Simulation summary

According to rVV10, a neutral W antisite on the S site (site 2 of 6) in W2MoS6 [Cm, monoclinic] (36-site supercell) has a net spin moment of the cell of 2 μB. According to PBE+D3(BJ), Te substituting for I in SbSI [Pnma] (1 in 8) has a net spin moment of the cell of 0.998 μB and a largest spin moment on one atom of 0.337 μB.